Calculated properties

Compound & Case & Functional & Remark & Result \\
\hline
a shorted capacitor of tetragonal (P4mm) PbZr0.5Ti0.5O3 (001) between SrO-ended SrNbO3(001) electrodes & 17 cation planes thick, ending in (Zr,Ti)O2, ordered alloy, cubic perovskite SrNbO3 strained to fit the film, abrupt single-domain model, at the interface that the polarization points away from & r²SCAN+rVV10 & not checked against measurements & areal density of contacts from the film's Zr to the electrode's O 3.1 per nm²; shortest length of contacts from the film's Zr to the electrode's O 2.35 Å; mean length of contacts from the film's Zr to the electrode's O 2.35 Å; areal density of contacts from the film's Ti to the electrode's O 3.1 per nm²; shortest length of contacts from the film's Ti to the electrode's O 2.39 Å; mean length of contacts from the film's Ti to the electrode's O 2.39 Å \\
ferroelectric o-phase (Pca21) Hf$_{0.5}$Zr$_{0.5}$O$_2$ (001) layer between two grounded O-terminated IrO$_2$ (100) contacts & 8 cation planes thick, ordered alloy, rutile IrO2 strained to fit the film, abrupt single-domain model, polarization counted from cubic fluorite, at the interface that the polarization points toward & r²SCAN+rVV10 & not checked against measurements; the film became distorted at an interface; the film reconstructed here & areal density of contacts from the film's Zr to the electrode's O 6.3 per nm²; shortest length of contacts from the film's Zr to the electrode's O 2.07 Å; mean length of contacts from the film's Zr to the electrode's O 2.25 Å; areal density of contacts from the film's Hf to the electrode's Ir 6.3 per nm²; shortest length of contacts from the film's Hf to the electrode's Ir 2.68 Å; mean length of contacts from the film's Hf to the electrode's Ir 3.24 Å \\